Simulation summary

Formula  Symmetry  Functional  Mean atomic volume [Å3/atom]
CaPbO3  Cmcm  r2SCAN  13.3
Ac2Br3ClF2  P3m1  r2SCAN+rVV10  27.9